Computed values

CrRu3 (P-6m2), (11-20) face, t_film = 8.0 Å by hybrid DFT (HSE06) → calculated energy gap 0.00 eV
ordered InP0.25As0.75 (Pmn21), neutral As vacancy defect (site 2 of 3), pure-element reservoirs, 32-atom supercell by DFT-PBEsol (remark: doubtful) → E_form 2.13 eV
BaSn5Te6 (C2/m) by SevenNet-0 (machine-learned potential) → lowest zone-centre optic mode frequency (negative when imaginary) -30.65 1/cm
AuCu2Zn, (100) film, roughly 8 angstroms thick by vdW-DF-cx → workfunction 4.24 eV
CaMgBi, (100) film, ca. 9 Å thick, in the ordered crystal's own setting by DFT (LDA) → calculated energy gap 0.00 eV
SrCaTa2N2O4 (Pm) by DFT (r2SCAN) (remark: doubtful) → hole effective mass (harmonic mean over directions) 0.796 m₀
LaZr2Ga2 (I4/mmm), neutral Ga antisite on the La site, cell size N_atoms = 25 by DFT (r2SCAN) → average outward displacement of the defect's nearest neighbors 0.084 angstrom, largest displacement of a host atom 0.093 angstrom
tetratantalum hafnium pentacarbide (I4/m) by PET-OMat-S (machine-learned potential) → G_Hill 183.9 GPa, VRH Young's modulus 456.9 GPa, elastic modulus C11 594.0 GPa, elastic modulus C12 162.9 GPa, elastic modulus C13 127.3 GPa, elastic modulus C33 632.3 GPa; vs expt.: HfTa4C5 (Fm-3m): Young's modulus = 459 GPa (ceramic, hot-pressed, 6.6% porosity)
Ti4VO8 (C2/m) by DFT-PBEsol → density of electronic states g(E) within roughly 0.4 eV on either side of the Fermi level 0.441 states/eV per atom, spin polarization near E_F 23.70 %, maximum local spin moment 1.034 Bohr magnetons
SrBiO3 (R-3), (11-20) surface, 9.1 Å film by DFT-PBEsol → conduction band minimum below the vacuum level 4.45 eV
YbNiC2 (Amm2), (010) surface, 4.5 Å film by DFT-PBEsol → workfunction 3.92 eV
LaSbO4 (C2/c), F substituting for O (4-fold site), 1 in 16 by HISS → calculated widest gap in the density of states around E_F 2.188 eV, calculated gap between the highest occupied and lowest unoccupied levels 1.689 eV, net spin magnetic moment per cell 1 Bohr magnetons, maximum local spin moment 0.176 Bohr magnetons